First-principles data

theta-phase CuAl2, (101)[010] symmetric tilt GB, W on Cu site, substitutional solute on the Cu sublattice at the boundary plane, 0.92 nm²/solute by r2SCAN (remark: not checked against measurements; a lower structure of the clean boundary exists) → energy change on moving the solute from a substitutional site in bulk CuAl2 to the segregation site -0.13 eV